DFT results

compound & theory & VBM of ThSiO4 relative to Cu2MgSiS4 [eV] & CBM of ThSiO4 relative to Cu2MgSiS4 [eV] \\
\hline
ThSiO4(110) on Cu2MgSiS4(110) & r2SCAN+rVV10 with HSE06 band edges & -3.25 & 0.442 \\